According to r2SCAN+rVV10, Si3O4N2H2 (C2/c) has a mass density of 2.46 g/cm^3, a decomposition energy ΔEd (compound minus competing phases) of 17 meV/atom and an E_coh of 5.67 eV atom⁻¹. According to r2SCAN, Gd2 O5 Ta1 (P2₁/c, no. 14) has a mass density of 9.55 g/cm^3, a decomposition energy ΔEd (compound minus competing phases) of 139 meV/atom and an E_coh of 7.16 eV atom⁻¹. At the r2SCAN level, Fe1 Ge1 Si1 (P4/nmm, no. 129) shows a mass density of 6.44 g/cm^3, a decomposition energy ΔEd (compound minus competing phases) of 178 meV/atom, an E_coh of 4.41 eV atom⁻¹ and a D(EF) of 0.24 per eV per atom. At the r2SCAN level, B2 Ti1 Zr2 (P4/mbm, no. 127) shows a mass density of 5.86 g/cm^3, an E_coh of 6.29 eV atom⁻¹ and a D(EF) of 0.415 per eV per atom. At the r2SCAN level, Be1 Mn1 (Pm3̄m, no. 221) shows a mass density of 5.24 g/cm^3, an E_coh of 3.65 eV atom⁻¹ and a D(EF) of 0.311 per eV per atom. At the r2SCAN level, Cu2TaAl (Fm-3m) shows a mass density of 10.03 g/cm^3, a decomposition energy ΔEd (compound minus competing phases) of 215 meV/atom, an E_coh of 4.87 eV atom⁻¹ and a D(EF) of 0.41 per eV per atom. At the r2SCAN level, B1 Mo1 O3 (R3̄c, no. 167) shows a mass density of 5.13 g/cm^3, a decomposition energy ΔEd (compound minus competing phases) of 56 meV/atom and an E_coh of 6.23 eV atom⁻¹. At the r2SCAN+U+rVV10 level, H2 Ni2 O3 (R3̄m, no. 166) shows a mass density of 5.01 g/cm^3 and a decomposition energy ΔEd (compound minus competing phases) of 15 meV/atom.